Calculated properties

At the r²SCAN on HSE06 geometries level, a pair made of substitutional Y on the Al site and substitutional C on the O site (YAl–CO) in alpha-Al₂O₃ [R3̄c] (charge -1, spin 1/2, about C1 symmetry, nucleus: O with 4 Al at 1.85 to 1.96 Å, 2.65 Å from the atom with the most spin) shows a quadrupole coupling eQVzz/h of ¹⁷O of 2.01 MHz and a net spin on the atom (in its Voronoi cell) of 0.030 electrons.

According to r²SCAN on HSE06 geometries, a pair made of substitutional N on the O site and substitutional Ge on the Zr site (NO–GeZr) in m-O₂Zr (charge 0, spin 1/2, on the O site with 3 Zr at a mean 2.09 Å, about C1 symmetry, nucleus: O with 1 Ge at 2.00 Å and 3 Zr at 2.18 to 2.34 Å, 2.9 Å from the atom with the most spin) (remark: this charge is never the stable one) has a quadrupole coupling eQVzz/h of ¹⁷O of -3.41 MHz and a net spin on the atom (in its Voronoi cell) of 0.015 electrons.

According to r²SCAN on HSE06 geometries, a pair made of substitutional Ta on the Hf site and substitutional Mg on the Hf site (TaHf–MgHf) in ferroelectric orthorhombic HfO₂ (charge -2, spin 1/2, about C1 symmetry, nucleus: O with 1 Ta at 2.03 Å and 2 Hf at 2.11 to 2.15 Å, 2.03 Å from the atom with the most spin) (remark: the electron may be partly the host's own) has a quadrupole coupling eQVzz/h of ¹⁷O of 2.34 MHz and a net spin on the atom (in its Voronoi cell) of 0.044 electrons.

According to r²SCAN on HSE06 geometries, a H interstitial (Hᵢ) in O₄SiZr [I4₁/amd] (charge 0, spin 1/2, about C1 symmetry, nucleus: O with 1 Si at 1.61 Å and 2 Zr at 2.16 to 2.19 Å, 2.16 Å from the atom with the most spin) (remark: this charge is never the stable one; the sign means little, as η is near 1) has a quadrupole coupling eQVzz/h of ¹⁷O of -2.60 MHz.

According to r²SCAN on HSE06 geometries, a pair made of substitutional Ta on the Hf site and substitutional Sr on the Hf site (TaHf–SrHf) in HfO₄Zr [Pc] (polar orthorhombic phase, Hf and Zr in alternate (001) planes, charge -2, spin 1/2, about C1 symmetry, nucleus: O with 1 Ta at 2.04 Å, 1 Zr at 2.13 Å and 1 Hf at 2.14 Å, 2.04 Å from the atom with the most spin) has a quadrupole coupling eQVzz/h of ¹⁷O of 2.33 MHz and a net spin on the atom (in its Voronoi cell) of 0.040 electrons.

According to r²SCAN on HSE06 geometries, a pair made of a Zn vacancy defect and substitutional Ag on the Zn site (VZn–AgZn) in wurtzite OZn [P6₃mc] (charge 0, spin 1/2, about Cs symmetry, nucleus: O with 4 Zn at 1.98 Å, 2.98 Å from the atom with the most spin) (remark: the sign means little, as η is near 1) has a quadrupole coupling eQVzz/h of ¹⁷O of -0.55 MHz.

At the HSE06 level, a pair made of a Cu interstitial and substitutional Hf on the Si site (Cuᵢ–Hf_{Si}) in alpha-quartz O₂Si [P3₂21] (charge +2, spin 1/2, about C1 symmetry, nucleus: O with 2 Si at 1.65 to 1.66 Å and 1 Cu at 2.24 Å, 2.24 Å from the atom with the most spin) (remark: the sign means little, as η is near 1) shows a quadrupole coupling eQVzz/h of ¹⁷O of -4.60 MHz and a field-gradient asymmetry η of 0.94.

At the r²SCAN on HSE06 geometries level, substitutional Ru on the Ti site (RuTi) in rutile (O₂Ti) (charge +2, spin 1, about C2 symmetry, nucleus: O with 3 Ti at 1.93 to 1.99 Å, 3.98 Å from the atom with the most spin, mean of 2 alike) shows a quadrupole coupling eQVzz/h of ¹⁷O of 1.36 MHz and a net spin on the atom (in its Voronoi cell) of 0.005 electrons.

At the r²SCAN on HSE06 geometries level, a pair made of an O self-interstitial and a H interstitial (Oᵢ–Hᵢ) in bixbyite O₃Y₂ (charge 0, spin 1/2, about C1 symmetry, nucleus: O with 1 O at 2.23 Å and 4 Y at 2.25 to 2.35 Å, 2.23 Å from the atom with the most spin) (remark: this charge is never the stable one) shows a quadrupole coupling eQVzz/h of ¹⁷O of -4.94 MHz and a net spin on the atom (in its Voronoi cell) of 0.332 electrons.